Simulation summary

Formula  Symmetry  Functional  Energy of mixing from GaCl and GaBr in the Cmcm structure [meV/atom]
Ga2BrCl  Amm2  DFT-LDA  3.795